crystal, space group, theory, phonon contribution to the Helmholtz free energy (T = 50 K) [meV/atom], phonon contribution to the Helmholtz free energy (T = 100 K) [meV/atom], phonon contribution to the Helmholtz free energy (T = 200 K) [meV/atom], phonon contribution to the Helmholtz free energy (T = 298 K) [meV/atom], phonon contribution to the Helmholtz free energy (T = 600 K) [meV/atom], phonon contribution to the Helmholtz free energy (T = 1000 K) [meV/atom]
olivine Mn2GeO4, -, r²SCAN+U, 64, 62, 52, 35, -56, -231
tetragonal ordered Sr0.25Ca0.75Se, P4/mmm, r²SCAN+rVV10, 26, 22, 1, -31, -173, -422
monoclinic GdRuO4, C2/c, r²SCAN, 65, 64, 55, 38, -49, -220
LaAu, Pnma, r²SCAN, 12, 3, -32, -80, -269, -581
monoclinic ordered Mg0.5Hg0.5S, Cm, r²SCAN, 35, 29, 8, -23, -161, -402
brownmillerite Ca2Al2O5, -, r²SCAN, 75, 74, 68, 55, -19, -172
tetragonal Na3PS4, -, r²SCAN, 40, 36, 18, -9, -134, -358
orthorhombic Ba2OI2, Ibam, r²SCAN+rVV10, 21, 13, -18, -60, -232, -520
cubic MgGaF6, Fm-3m, r²SCAN, 48, 45, 30, 7, -105, -311
orthorhombic Ba3SiO, Pnma, r²SCAN+rVV10, 23, 16, -11, -49, -210, -484
monoclinic CuPdP2O7, C2/c, r²SCAN, 91, 89, 81, 67, -8, -158
FeIn2AlO6, R3, r²SCAN+U, 69, 68, 60, 46, -34, -195
Sr11In7, Fm-3m, r²SCAN, 13, 4, -31, -78, -266, -576
hexagonal KPb2(CO3)2F, P6_3/mmc, r²SCAN+rVV10, 82, 78, 63, 39, -65, -255
epsilon-Ag3Sn, Pmmn, r²SCAN, 15, 7, -25, -68, -247, -544
cubic Ca3Sc2Si3O12, Ia-3d, r²SCAN, 82, 82, 76, 64, -6, -153